{"formula": "W5Nb4(100) surface", "sg": "I4/mmm", "case": "19.2 Å thick film", "xc": "LDA", "density of states within about 0.2 eV of the Fermi level [states/eV per atom]": 0.747}